First-principles data

Compound	Symmetry	Case	Theory	Remark	Result
non-crystalline SiO$_{2}$ with 4.1 surface OH groups per square nanometer	-	reaction Mo(CO)6 → Mo(CO)5* + CO at a full inhibitor layer of pivalic acid (bound by tBuCOOH + OH* → C5H9O2* + H2O; 2.8 per nm²), lateral cell area 1.45 nm², under 10 Pa of gas	transition-state theory on ωB97M-V//r2SCAN+rVV10	not checked against measurements; one patch of a glass that a learned potential made; the slab has a lower form; with estimated vibrations	log10 of the net rate per site in s⁻¹ at 150 °C, for this reaction in the absence of competing ones -16.0; log10 of the net rate per site in s⁻¹ at 250 °C, for this reaction in the absence of competing ones -13.0; log10 of the net rate per site in s⁻¹ at 350 °C, for this reaction in the absence of competing ones -11.0
monoclinic zirconia	P2$_{1}$/c, monoclinic	Vac$_{O}$ center, charge -1, spin 1/2, on the O site with 4 Zr at a mean 2.21 Å, about C1 symmetry, nucleus: Zr with 6 O at 2.03 to 2.32 Å, 3.31 Å from the atom with the most spin	HSE06 hybrid DFT	not checked against measurements; the sign means little, as η is near 1	⁹¹Zr quadrupole coupling constant C$_{Q}$ -23.8 MHz; EFG asymmetry parameter η 0.92
Cl loss from adsorbed MoONCl to give MoON* and Cl* on β-Mo$_{2}$N(001) with Mo/N termination	-	-	r2SCAN+rVV10//rev-vdW-DF2	this method puts whole depositions too far uphill	ΔE$_{r}$ (each adsorbed species calculated separately) 0.35 eV
glassy InGaZnO$_{4}$	-	O atom (bonded to 2 In and 2 Ga; to 1 In and 2 Ga without the defect; 3.23 Å from the defect) at an O vacancy (charge 0; the missing O was bonded to 1 In, 1 Ga and 2 Zn; nearest metals In at 1.7 Å, Ga at 1.7 Å, Zn at 2.4 Å, Zn at 2.8 Å and In at 3.6 Å)	LAK on r2SCAN geometries	such values missed their lab check; a learned potential made the glass	nuclear quadrupole coupling constant C_Q of ¹⁷O 3.68 MHz
F-covered Si(111) with one F adsorbed on each first-layer Si atom	-	recoil ejection of SiF from the surface, recoil group: whole SiF, direction: outward normal, Si-Si bonds to surface: 3, depth of group's Si below highest atom: 1.61 Å, cell: 1.15 nm², temperature: 0 K	r2SCAN meta-GGA	-	mean length of its Si-Si bonds to the surface (before the kick) 2.34 Å; Si-F bond length within the group (before the kick) 1.61 Å; Q$_{Bader}$(group) before recoil -0.06 e
the gas-phase dissociation nOctSH⁻ (in loosely held pieces) → CH3CH2CH2CH2CH2CH2CH2CHSH⁻ + H	-	parent molecule: 1-octanethiol	ωB97M-V//ωB97X-D3(BJ)	not checked against measurements; the ion is at best metastable	ΔE of dissociation at 0 K 2.80 eV
pair of neutral Ag and Hf atoms in vacuum	-	lowest-energy electronic solution found, vs. two non-interacting atoms	scalar-relativistic PBE0	not checked against measurements	interaction potential at an internuclear distance of 0.9 Å 389.7 eV; interaction potential at an internuclear distance of 1 Å 237.7 eV
additional F atom in a-Ti$_{37}$Al$_{27}$C$_{36}$	-	in one cell, at the highest saddle of the easiest endless path, with nearby atoms Al 1.78, Ti 2.06, Al 2.21 Å away, without zero-point energy	r2SCAN meta-GGA	not checked against measurements; for H in metallic glasses such barriers are mostly above the measured ones; a learned potential made the glass	activation energy Q$_{p}$ for permeation from gaseous F$_{2}$ on a per-atom basis -2.55 eV
gaseous PdH2	-	name: palladium dihydride	PBE0-D3(BJ)//ωB97X-D3(BJ)	the singlet is spin-contaminated, so the true gap may differ much; a species has a lower, rearranged form	electronic energy of the singlet state with respect to the triplet state 0.44 eV
amorphous oxide with a metal composition of In:Ga:Zn = 4:2:3	-	O atom (neighbours Ga at 1.87 Å (which has 4 O), In at 2.04 Å (5 O), In at 2.19 Å (6 O)), non-defective cell, melt-quench realization 1, spectrum broadened by 1 eV, photon energies calibrated using the experimental ZnO peak	LAK with a full core hole on r2SCAN geometries	not checked against measurements; a learned potential made the glass	σ$_{peak}$ (O K-edge absorption, 1st of 2 peaks) 1.02 Mb; O K-edge XANES peak height (absolute cross section, 2nd of 2 peaks) 0.89 Mb
dissociation of adsorbed CH$_{3}$CH$_{2}$CH$_{2}$ into CH$_{3}$CH$_{2}$CH* and H* on Al-terminated RuAl(100)	-	-	rev-vdW-DF2	-	breaking C-H bond distance at the TS 1.55 Å; magnitude of the TS imaginary frequency with the slab atoms held fixed 1253 cm^-1; net adsorbate charge at the transition state from Bader analysis -1.25 e; ΔZPE‡ (forward) -0.19 eV
SiCl$_{4}$ adsorbed on the Si-terminated C54 TiSi$_{2}$(111) surface	-	-	RPBE//rev-vdW-DF2	the same calculation in rev-vdW-DF2 missed its lab check	E$_{ads}$ (negative if bound) 0.21 eV; ΔE$_{f}$ (vs. HCl(g), SiH$_{4}$(g), H$_{2}$(g)) -2.54 eV
4H-SiC	P63mc	Mg on Si's site next to a vacancy of C, 4H polytype, charge +1, spin 1/2, on the hexagonal site of Si and the quasi-cubic site of C, about C1 symmetry, nucleus: C with 4 Si at 1.88 to 1.89 Å, 2.91 Å from the atom with the most spin, the 2nd highest in isotropic coupling's size of 3 such	PBEsol on HSE06 geometries	-	A$_{iso}$(¹³C) 8.14 MHz; b(¹³C) (where A∥ = a + 2b) 4.75 MHz; local spin population from Voronoi analysis 0.044 electrons
gaseous AuCl(CO)	-	name: carbonylchlorogold	ωB97M-V//ωB97X-D3(BJ)	-	ΔE for cation relaxation from the neutral equilibrium structure -0.06 eV; anion relaxation energy (E$_{relaxed}$ − E$_{neutral}$ geometry) -0.40 eV
amorphous oxide with a metal composition of In:Ga:Zn = 5:1:6	-	In atom (neighbours O at 2.06, 2.12, 2.15, 2.17, 2.17 and 2.27 Å; nearest metal In at 3.11 Å; 3.91 Å from the defect) at an O vacancy (charge +1; the missing O was bonded to 1 In and 3 Zn; nearest metals Zn at 1.8 Å, In at 2.0 Å, Zn at 2.5 Å, Zn at 2.8 Å and Zn at 3.7 Å)	r2SCAN meta-GGA	a learned potential made the glass; it may ionize in a larger cell; this form is never the stable one in HSE06	site-projected s spin magnetisation (PAW sphere) 0.001 electrons; l = 1 projected spin population in the atom's PAW augmentation sphere 0.001 electrons; l = 2 spin population in the atom's PAW augmentation sphere 0.001 electrons
pristine α-Al$_{2}$O$_{3}$(0001)	-	C atom (bonded to 3 H and C; 2.5 Å above the adsorbate-free surface's top heavy atom; one of 2 alike) of intact adsorbed AlEt3, coverage = 0.73/nm2	r2SCAN ΔSCF on r2SCAN+rVV10 geometries	its lab check passed, but had no case like this; at best metastable, as a reacted form is lower	carbon 1s ionisation energy referred to the adsorbate-free surface's vacuum level after calibration against a single measured line 290.15 eV
the gas-phase dissociation GaMe2(NCO) → GaMe(NCO) + CH3	-	-	PBE0-D3(BJ)//ωB97X-D3(BJ)	not checked against measurements	bond dissociation energy (BDE) at 0 K 3.12 eV
gas-phase reaction TaEtF4 → TaEtF3 + F	-	-	ωB97M-V//PBE0-D3(BJ)	-	ΔH$_{diss}$(298 K) of the bond 587.7 kJ mol⁻¹; reaction Gibbs free energy at 298 K and 1 bar 543 kJ mol⁻¹; reaction Gibbs free energy at 500 K and 1 bar 513 kJ mol⁻¹; reaction Gibbs free energy at 700 K and 1 bar 484 kJ mol⁻¹
undoped tetragonal ZrO$_{2}$ (P42/nmc) with charge-uncompensated vacancies on 6.25% of O sites	-	no external stress, supercell composition Zr$_{32}$O$_{60}$	DFT (PBEsol)	not checked against measurements	shortest axis of the pseudocubic unit cell 5.057 Å; intermediate pseudocubic lattice parameter 5.057 Å; longest pseudocubic lattice constant 5.152 Å
interstitial Na in amorphous Ta$_{75}$Si$_{25}$	-	initially placed in the largest voids and relaxed, averaged over sites	r2SCAN meta-GGA	this method missed its lab check; a learned potential made the glass; single hops understate the barrier to diffusion	minimum single-hop barrier 1.04 eV; E$_{sol}$ at the TS of the minimum-barrier hop (vs. bulk Na) 5.18 eV
the reaction Mo(CO)6(g) + 2 O3(g) → Mo(s) + 6 CO2(g)	-	-	optB88-vdW//rev-vdW-DF2	this method missed its lab check, putting depositions too far uphill	reaction energy (electronic) -16.53 eV; Gibbs free energy change at 200 °C for gaseous reactants and products each at 1 bar -17.91 eV; Gibbs free energy change at 300 °C for gaseous reactants and products each at 1 bar -18.23 eV; Gibbs free energy change at 400 °C for gaseous reactants and products each at 1 bar -18.53 eV
NbP (niobium phosphide)	I4$_{1}$md, tetragonal	unsupported 0.5-nm-thick nanosheet with (100) faces, made, number of atomic layers N = 3	PBEsol on rescaled r2SCAN geometries	functionals differ widely on its moments	density of states at the Fermi level 0.862 states/(eV atom)
beta-silicon nitride	P6$_{3}$/m, hexagonal	Se$_{N}$ center, ground-state structure at each charge state q	HSE06 hybrid DFT	a doubtful state; its two charges lie on unlike sites or axes; a charge isn't stable at this strain; not checked against measurements	(+1/-1) charge transition level above the VBM at -2% biaxial strain in the (001) plane 4.015 eV
amorphous Ga2O3	-	O atom (neighbours Ga at 1.85 Å (which has 4 O), Ga at 1.86 Å (4 O), Ga at 1.88 Å (4 O)), defect-free, quenched sample 2	HSE06 ΔSCF on r2SCAN geometries	not checked against measurements; a learned potential made the glass	XPS chemical shift ΔE$_{b}$ of the O 1s level relative to its mean in the defect-free film 0.38 eV
amorphous In-Ga oxide (In:Ga = 2:1)	-	In atom (bonded to 6 O; 2.47 Å from the defect) at interstitial H (charge -1; as a hydroxyl; nearest metals In at 2.5 Å, Ga at 2.5 Å, In at 2.6 Å, In at 2.6 Å and In at 2.9 Å)	r2SCAN meta-GGA	not checked against measurements; a learned potential made the glass; it may ionize in a larger cell; metals trap two of the electrons, and in HSE06 such forms are almost never as stable as charge +1; includes a lasting rearrangement of the glass; without the cell's charged background, about 0.2 eV higher per unit of positive charge; with the core hole its sign may differ	In 1s binding energy shift in the initial-state approximation, relative to the In mean in the pristine film 0.03 eV; initial-state ΔBE(In 1s) vs. the same atom without the defect -0.11 eV
anatase TiO2 with 3 Te for Ti in 8 formula units	-	one quasi-random cell, stress-free, space group P1, the ideal anatase cell's axes a ≤ b	DFT (PBEsol)	not checked against measurements; the anatase cell is partly reconstructed; includes local shifts around the defects	mean Ti polar displacement along the a axis 0.032 Å; average b-axis polar displacement of titanium atoms 0.021 Å; polar displacement parallel to c averaged over titanium sites 0.019 Å
gaseous SiCpCl3⁻	-	doublet, anion of: trichloro(cyclopentadienyl)silane	ωB97X-D3(BJ)	-	shortest center-to-ligand Si-C distance 1.931 Å; center-to-ligand d$_{max}$(Si–C) 3.755 Å; shortest center-to-ligand Si-Cl distance 2.124 Å; center-to-ligand d$_{max}$(Si–Cl) 2.306 Å; θ$_{min}$(Cl–Si–Cl) 98 degrees; widest Cl–Si–Cl angle 155 degrees
CdI2-type hafnium disulfide	-	P$_{i}$ center, at the chemical-potential limit giving the lowest formation energy, Δμ(P) = 0 eV (elemental reference)	r2SCAN+rVV10 with HSE06 band edges	a lower state may be missing; the guest may have taken a host atom's site; not checked against measurements	formation energy E$_{f}$ of the defect with charge +3 for a Fermi level at the top of the valence band -1.58 eV; formation energy ΔE$_{f}$ with the Fermi level at the center of the bandgap 1.20 eV
pair of neutral P and Cl atoms in vacuum	-	lowest-energy state found, μ > 0 for Cl(δ+) polarity	scalar-relativistic r2SCAN	-	net electric dipole at a pair distance of 0.45 Å 0.49 D; net electric dipole at a pair distance of 0.5 Å 0.50 D; net electric dipole at a pair distance of 0.6 Å 0.66 D; net electric dipole at a pair distance of 0.7 Å 0.91 D; net electric dipole at a pair distance of 0.8 Å 2.36 D; net electric dipole at a pair distance of 0.9 Å 2.50 D
HfZrO4	Pc	Pt on Hf's site, polar orthorhombic phase, Hf and Zr in alternate (001) planes, charge 0, atom: O with 1 Hf at 2.01 Å and 2 Zr at 2.02 to 2.13 Å, 2.9 Å from the defect	r2SCAN meta-GGA	-	ground-state Bader charge of O -1.26 e; defect-induced change in the Bader charge on oxygen 0.08 e
gas-phase dissociation tBuNH2 → tBu + NH2	-	parent molecule: tert-butylamine	PBE0-D3(BJ)//ωB97X-D3(BJ)	not checked against measurements	bond dissociation energy (BDE) at 0 K 3.40 eV
monoclinic HfO2	P21/c	Mo on Hf's site, charge 0, spin 1, about C1 symmetry, nucleus: O with 1 Mo at 2.13 Å and 3 Hf at 2.14 to 2.25 Å, 2.13 Å from the atom with the most spin	PBEsol on HSE06 geometries	-	isotropic hyperfine parameter a for ¹⁷O 0.07 MHz; ¹⁷O anisotropic hfi parameter (A∥ − a)/2 -2.51 MHz; C$_{Q}$(¹⁷O) -2.08 MHz; local spin population from Voronoi analysis 0.051 electrons